Calculations on the reaction N2H4 → NHNH2* + H* (dissociative adsorption) on GaAs(110) clean surface (slab model with a 1.35 nm² lateral cell) with r2SCAN+rVV10 yield a Bader charge of the reacting Ga atom at the transition state of 0.92 e, a Bader charge of the reacting As atom at the transition state of -0.62 e, a Bader charge of the reacting N atom at the transition state of -0.80 e and a Bader charge of the reacting H atom at the transition state of 0.10 e.
With r2SCAN+rVV10, we obtain for the ligand transfer F* + Hhfac → hfac* + HF, which hands hfac to a top Ga atom (originally bonded to 3 N and 3 F) on GaN(0001) with 75 % F coverage relative to top-layer Ga (periodic surface cell, 1.40 nm² in area) (remark: the polar slab has an unscreened field) a Bader charge of the reacting Ga atom at the transition state of 1.87 e, a Bader charge of the reacting F atom at the transition state of -0.75 e and a Bader charge of the reacting H atom at the transition state of 0.76 e.